wurtzite InN in P6$_{3}$mc, -1% [0001] uniaxial strain by PBEsol → bulk elastic modulus 137 GPa; vs experiment: unstrained InN (wurtzite, P63mc): bulk modulus 125 GPa (X-ray diffraction)
PtS in P42/mmc, at 5 GPa by PBEsol → bulk elastic modulus 172 GPa
C15 HfNi$_{2}$ by PET-OMAD-S (machine-learned potential) → bulk elastic modulus 173 GPa
Zn$_{2}$STe in R3m, biaxial ε$_{∥}$ = +2.25%, (0001) plane by PBEsol → bulk elastic modulus 53 GPa
TaRuNiAl in P4mm by PBEsol → bulk elastic modulus 210 GPa
TiNbMoAl in F-43m, fixed TiNbMoRu cell by r2SCAN → bulk elastic modulus 208 GPa
ZnO in F-43m, biaxial ε$_{∥}$ = -1%, (111) plane by PBEsol → bulk elastic modulus 154 GPa; vs experiment: unstrained ZnO (zincite, P63mc): bulk modulus 138.9 GPa (polycrystal, 298 K, isothermal, 99% dense, ultrasonic interferometry)
Na$_{2}$ClF in P4/mmm by PBEsol → bulk elastic modulus 32 GPa
Sn$_{4}$Te$_{3}$Se in Pm-3m by PBEsol → bulk elastic modulus 50 GPa
half-Heusler TaFeSb by PBEsol → bulk elastic modulus 193 GPa
trigonal LiNbO$_{3}$, pressure: 4 GPa by PET-OMAD-S (machine-learned potential) → bulk elastic modulus 128 GPa; vs experiment: LiNbO3 (R3c) at ambient pressure: bulk modulus 115.4 GPa (single crystal, 298 K, constant E, Reuss value from measured single-crystal elastic constants)
BaMg$_{2}$Bi$_{2}$ in C2/m by PET-OMAD-S (machine-learned potential) → bulk elastic modulus 32 GPa